| Formula | Case | Theory | Remark | a_iso(¹¹B) [MHz] | b(¹¹B) (A∥ = a + 2b) [MHz] |
|---|---|---|---|---|---|
| c-boron nitride | Si_B-v_B associate, charge +1, spin 3/2, about Cs symmetry, nucleus: B with 4 N at 1.53 to 1.58 Å, 3.1 Å from the atom with the most spin, mean of 4 alike | HSE06 | in a test radical the isotropic part was over 25% off the all-electron value | -6.76 | 1.07 |